harmonic transition-state theory on rev-vdW-DF2 gives the reaction CH3CHCH2* → CH3CHCH* + H* on Ru(10-15) (remark: this method missed its lab check on barriers) a log10 of the rate constant of the forward reaction in s⁻¹ at 200 °C of 8.5, a log10 of the rate constant of the forward reaction in s⁻¹ at 300 °C of 9.3, a log10 of the rate constant of the forward reaction in s⁻¹ at 400 °C of 9.9, a log10 of the reverse rate coefficient in s⁻¹ per surface site at 300 °C, for unit coverages of the reacting species of 7.9 and a log10 of the probability of reaction per surface impingement from the gas at 300 °C of 0.0. harmonic transition-state theory on RPBE//rev-vdW-DF2 gives the decomposition of surface-bound COOH to surface-bound COH and oxygen adatom on Mo(111) a log10 of the rate constant of the forward reaction in s⁻¹ at 200 °C of 0.7, a log10 of the rate constant of the forward reaction in s⁻¹ at 300 °C of 2.9, a log10 of the rate constant of the forward reaction in s⁻¹ at 400 °C of 4.3 and a log10 of the reverse rate coefficient in s⁻¹ per surface site at 300 °C, for unit coverages of the reacting species of -0.2. harmonic transition-state theory on rev-vdW-DF2 gives the reaction Ir(acac)(CO)2* → Ir(CH3C(O)CC(CH3)O)(CO)2* + H* on Ir(111) precovered with 2.5 acac per nm² (1.61 nm² cell, acac: acetylacetonate) (remark: this method missed its lab check on clean surfaces' barriers; may be too fast, as any rise to the separated fragments isn't counted) a log10 of the rate constant of the forward reaction in s⁻¹ at 200 °C of 4.6, a log10 of the rate constant of the forward reaction in s⁻¹ at 300 °C of 5.9, a log10 of the rate constant of the forward reaction in s⁻¹ at 400 °C of 6.8 and a log10 of the probability of reaction per impinging gas molecule at 300 °C, provided the layer does not block it of -1.5. harmonic transition-state theory on rev-vdW-DF2 predicts that RhCl(PF₃)₂* → Rh(PF₃)₂* + Cl* on Rh(111) precovered with 6.4 Cl/nm² (simulation cell of 1.57 nm² in the surface plane) (remark: this method missed its lab check on clean surfaces' barriers; may be too fast, as any rise to the separated fragments isn't counted) has a log10 of the rate constant of the forward reaction in s⁻¹ at 200 °C of 8.3, a log10 of the rate constant of the forward reaction in s⁻¹ at 300 °C of 9.1 and a log10 of the rate constant of the forward reaction in s⁻¹ at 400 °C of 9.7.